First-principles data

a-InGaZnO4 obtained at a quenching rate of 270 K ps⁻¹, In atom (neighbours O at 2.10, 2.16, 2.22, 2.23, 2.24 and 2.27 Å; nearest metal Zn at 3.09 Å; 5.0 Å from the defect) at an O vacancy (charge +1; the missing O was bonded to 2 In, 1 Ga and 1 Zn; nearest metals Ga at 1.9 Å, Zn at 2.0 Å, In at 2.2 Å, In at 2.3 Å and In at 3.7 Å)
functional: LAK on r2SCAN geometries
remark: a learned potential made the glass; it may ionize in a larger cell; this form is never the stable one in HSE06
spin-up minus spin-down s-electron count in the atomic PAW sphere: 0.007 electrons
p-projected spin density integrated over the atomic PAW sphere: 0.003 electrons
d-orbital spin population in the atom's PAW sphere: 0.001 electrons